Simulation summary

We ran PBEsol on a single Ru adatom on Cu(111) with 0.25 ML In substituted into the top layer (remark: not checked against measurements; functionals disagree on its spin; the added element's arrangement is assumed) and found that its Ed (hopping, easiest direction) is 0.702 eV and its surface exchange barrier is 0.918 eV.

We ran r2SCAN+rVV10 on single K atom on freestanding pristine monolayer SnS2 in the 1T phase (at its adsorption site) (remark: the spin state depends on the k-mesh) and found that its Hirshfeld spin moment of K is 0.01 Bohr magnetons and its N↑ − N↓ is 1 Bohr magnetons.